Calculations on half-Heusler ZrPdSn with HSE06 yield a computed E_g^dir of 1.45 eV.
With HSE06, we obtain for orthorhombic Rb2Hg3S4 [Ibam] a computed E_g^dir of 2.78 eV.